First-principles data

Q: What does r2SCAN shifted to the HSE06 gap give for cubic LiCu3ZrS4 (#215)?
A: The onset of direct absorption at 10 per μm is 3.75 eV, the direct absorption at 589 nm is 0.00 per μm and the efficiency of an ideal solar cell 0.5 μm thick by direct absorption is 2.4 %.